crystal  symmetry  case  measured  method  result
rhombohedral K2CaSi4  R3m  -  -  r2SCAN  ΔHf -0.16 eV/atom
rhombohedral Y2SeCl2  R-3m  -  -  r2SCAN+rVV10  volume per atom 25.1 A^3/atom
tetragonal K4Ru2TaNbO12  P4/mmm  -  -  r2SCAN+rVV10  net spin moment 0.00 Bohr magnetons per atom
hexagonal Lu3Ru9Si2B4  P6/mmm  -  -  r2SCAN  volume per atom 13.8 A^3/atom
rhombohedral La2PoI2  R-3m  -  -  r2SCAN+rVV10  volume per atom 39.7 A^3/atom
rhombohedral GdPt8  R-3m  -  -  PBE  bulk modulus 185 GPa
orthorhombic ThMnCN  Pnma  -  -  r2SCAN+rVV10  maximum local magnetic moment 2.83 Bohr magnetons; saturation magnetic polarisation Js 0.00 T; E(lowest non-FM order) − E(FM) -98 meV per magnetic atom
tetragonal Cs2PdBr6 (cesium hexabromopalladate(IV))  I4/mmm  -  -  optB86b-vdW  mass density 4.84 g/cm^3; formation energy with respect to competing phases 56 meV per atom
rock-salt CsCl  Fm-3m  -  -  r2SCAN+rVV10  occupied Cs p-band center -5.80 eV; energy of the Cl p band bottom relative to the Cs p band top 5.15 eV
cubic Sc3SnB  Pm-3m  -  -  r2SCAN  mass density 4.37 g/cm^3; formation energy with respect to competing phases -11 meV per atom; cohesive energy 4.99 eV/atom; DOS at the Fermi level 0.24 per eV per atom
tetragonal Sr2Ag2In  P4/mbm  -  -  r2SCAN  calculated band gap Eg 0.00 eV
monoclinic LuThTaO6  Cm  -  -  r2SCANh  net spin moment 0.00 Bohr magnetons per atom
orthorhombic MoRuP  -  -  -  r2SCAN  bulk modulus 277 GPa
tetragonal LuTaO4 (lutetium tantalate)  P4/nbm  -  -  r2SCAN  calculated smallest direct band-gap energy Eg,dir 2.09 eV
monoclinic Ba3PBr3  P21/m  -  -  r2SCAN  ΔHf -2.13 eV/atom
CaCO3  R32  -  -  HSE06  calculated smallest direct band-gap energy Eg,dir 7.43 eV
hexagonal Mn4GeSb3  P63/mmc  -  -  r2SCAN  mass density 6.67 g/cm^3; formation energy with respect to competing phases 45 meV per atom; cohesive energy 3.22 eV/atom; DOS at the Fermi level 0.41 per eV per atom
orthorhombic Ti2O3F2  Pbam  -  -  r2SCAN+rVV10  mass density 3.72 g/cm^3; formation energy with respect to competing phases 69 meV per atom; cohesive energy 6.31 eV/atom
monoclinic Ge5Sb2Te5  Cm  -  -  r2SCAN+D4  mass density 6.18 g/cm^3; DOS at the Fermi level 0.015 per eV per atom
NbV2O6  P42/mnm  transition: Curie  -  r2SCAN linear response, mean field  linear-response mean-field estimate of the Curie point 480 K
monoclinic SrLaMgRuO6  Pc  -  -  r2SCAN  maximum local magnetic moment 1.55 Bohr magnetons; saturation magnetic polarisation Js 0.00 T; E(lowest non-FM order) − E(FM) -30 meV per magnetic atom
rhombohedral Li3Sc3Nb2C4  R-3m  -  -  r2SCAN  net spin moment 0.06 Bohr magnetons per atom
orthorhombic PbBrCl (lead bromochloride)  Pnma  -  -  HSEsol  net spin moment 0.00 Bohr magnetons per atom
tetragonal YCoC  P42/mmc  -  -  r2SCAN  maximum local magnetic moment 1.30 Bohr magnetons; Fermi-level spin polarization magnitude 0.0 %
TaReO2(PO4)2  P-1  -  -  r2SCAN  net spin moment 0.00 Bohr magnetons per atom
rhombohedral Mg4P2Te  R-3m  -  -  r2SCAN+rVV10  ΔHf -0.84 eV/atom
orthorhombic NaVBr3  Cmcm  -  -  r2SCAN+rVV10  mass density 3.65 g/cm^3; cohesive energy 3.46 eV/atom
orthorhombic Mg2VO3  Imm2  element: V  -  PBEsol+U+V  mean Hubbard parameter U from linear-response calculations 5.94 eV; average intersite interaction V with the ligands from linear-response theory 0.82 eV; fraction of d character at the top of the valence band in PBEsol+U+V 76 %
Sr2SbI  Fd-3m  -  -  r2SCAN+rVV10  net spin moment 0.00 Bohr magnetons per atom
rhombohedral Mo3Be8Al  R3m  -  -  r2SCAN  volume per atom 10.3 A^3/atom
tetragonal W2B (ditungsten boride)  I4/mcm  -  formation enthalpy = -65.3 kJ/mol (tetragonal C16 CuAl2-type, 298 K)  r2SCAN  ΔHf -0.27 eV/atom
NaFeMo2O8  C2/c  -  -  r2SCAN+U  volume per atom 14.8 A^3/atom